Computed values

[r2SCAN] Sr2MgPbTe4 (P2/m): lowest optical phonon at the zone centre (negative if imaginary) = 43.23 cm⁻¹, mean electronic relative permittivity = 7.532, long-wavelength refractive index (mean over directions) = 2.744